crystal & symmetry & case & method & remark & a$_{iso}$(²⁷Al) [MHz] & axial part b of the aluminum-27 hyperfine interaction (A∥ = A$_{iso}$ + 2b) [MHz] \\
\hline
2H-aluminum nitride & - & v$_{N}$–O$_{N}$, charge +1, spin 1/2, about Cs symmetry, nucleus: Al with 3 N at 1.85 to 1.86 Å and 1 O at 1.90 Å, 3.19 Å from the atom with the most spin & DD-PBE0 on HSE06 geometries & the isotropic part lacks core polarization & 11.6 & 1.33 \\
alpha-Al2O3 & R-3c & Cl on O's site next to a vacancy of Al, charge -1, spin 1/2, about C1 symmetry, nucleus: Al with 6 O at 1.82 to 2.00 Å, 1.88 Å from the atom with the most spin & PBEsol on HSE06 geometries & the isotropic part lacks core polarization & -14.1 & 0.90 \\
HfZrO$_4$ (HZO) & Pc & Al$_{Zr}$, polar orthorhombic phase, Hf and Zr in alternate (001) planes, charge +1, spin 1, about C1 symmetry, nucleus: Al with 6 O at 1.90 to 2.03 Å, part of the defect, 1.95 Å from the atom with the most spin & hybrid DFT (HSE06) & a lower, rearranged state exists; the isotropic part lacks core polarization & -20.5 & -0.46 \\
monoclinic hafnia & - & Al$_{Hf}$, charge 0, spin 1/2, about C1 symmetry, nucleus: Al with 6 O at 1.85 to 2.10 Å, part of the defect, 2.1 Å from the atom with the most spin & r²SCAN on HSE06 geometries & a lower, rearranged state exists; the isotropic part lacks core polarization & -15.5 & 0.66 \\
alpha-quartz silicon dioxide & P3$_2$21 & Cu$_{i}$–Al$_{Si}$, charge -1, spin 1/2, about C2 symmetry, nucleus: Al with 4 O at 1.69 to 1.75 Å, part of the defect, 2.7 Å from the atom with the most spin & r²SCAN on HSE06 geometries & this charge is never the stable one; the isotropic part lacks core polarization & 3.85 & 0.23 \\
InGaZnO4 & P2/m & Al on Ga's site next to interstitial F, Ga and Zn ordered in rows, charge 0, spin 1/2, about C1 symmetry, nucleus: Al with 1 F at 1.78 Å and 5 O at 1.83 to 2.07 Å, part of the defect, 2.07 Å from the atom with the most spin & r²SCAN on HSE06 geometries & the isotropic part lacks core polarization & -9.92 & 1.02 \\
c-silicon & - & Zn$_{Si}$–Al$_{Si}$, charge 0, spin 1/2, about Cs symmetry, nucleus: Al with 3 Si at 2.40 to 2.41 Å and 1 Zn at 2.88 Å, part of the defect, 4.02 Å from the atom with the most spin & hybrid DFT (HSE06) & the cell is far too small for this state; the isotropic part lacks core polarization & -6.96 & 2.41 \\